First-principles data

Within r2SCAN on HSE06 geometries, a substitutional Au impurity at the Hf site (Au$_{\mathrm{Hf}}$) in monoclinic HfO$_{2}$ (space group P2$_{1}$/c) (charge -2, spin 1/2, about C1 symmetry, nucleus: O with 2 Hf at 1.99 to 2.06 Å and 1 Au at 2.08 Å, 2.08 Å from the atom with the most spin) (remark: in a test radical the isotropic part was over 25% off the all-electron value) is found to have a ¹⁷O isotropic hyperfine coupling constant of -76.4 MHz and an A$_{dip}$(¹⁷O) (A∥ = A$_{iso}$ + 2A_dip) of -18.9 MHz. Within RPBE//rev-vdW-DF2, C$_{6}$H$_{6}$ adsorbed on the Rh(111) surface precovered with 7.9 × 10^14 CO/cm² (slab cell with a surface area of 1.01 nm²) (remark: the same calculation in rev-vdW-DF2 missed its lab check on clean surfaces) is found to have an adsorption energy E$_{ads}$ (negative = bound) of 0.99 eV.